Calculated properties

wurtzite CdS (P63mc), +4.5% biaxial strain in the (0001) plane
functional: GGA-PBEsol
strain energy per atom: 27.57 meV per atom
average in-plane normal stress (+ tensile, − compressive): 3.893 GPa

InSbS3 (C2/m), -1% biaxial strain in the (100) plane
functional: rVV10
strain energy per atom: 1.515 meV per atom
average in-plane normal stress (+ tensile, − compressive): -0.971 GPa